First-principles data

Task: estimate the WC result for TiCu₅ [F4̄3m].
Answer: density of states within about 0.4 eV of the Fermi level 0.593 states/eV per atom

Task: estimate the r²SCAN+D3(BJ) result for Pt-site In (next to 6 Se) in PtSeTe [C2/m] (25% In doping) (remark: doubtful: two programs disagree under rev-vdW-DF2).
Answer: lattice constant a 12.48 Å

Task: estimate the MACE-MPA-0 (machine-learned potential) result for a neutral Sb vacancy (site 4 of 4) in Al8PAs3Sb4 [Pm] (32-atom cell, from the pure elements).
Answer: formation energy 2.66 eV

Task: estimate the r²SCAN+SOC result for a (001)-oriented surface of YAu₂ [I4/mmm] (13.4-Å-thick slab).
Answer: density of states within about 0.2 eV of the Fermi level 0.549 states/eV per atom

Task: estimate the MACE-MPA-0 (machine-learned potential) result for a neutral Ti-on-Al antisite in LaTiAlGe2 [I-4m2] (25-atom cell, from the pure elements).
Answer: formation energy -0.25 eV

Q: What does LDA give for a neutral Ba vacancy defect in BaAgGa₃ [I4mm] (25-site supercell, all Δμ = 0 relative to the elemental phases) (remark: doubtful: it includes the strain energy of another functional's geometry)?
A: The formation energy is 4.15 eV.

Q: What does HSE06 give for the (11-20) surface of Ta3NbC2N2 [P-6m2] (4.5 Å film)?
A: The density of states within about 0.2 eV of the Fermi level is 0.533 states/eV per atom.

Task: estimate the r2SCAN result for a (100)-oriented surface of ordered AlP₀.₈Sb₀.₂ [I4̄] (17.7-Å-thick slab).
Answer: surface energy 1.47 J/m2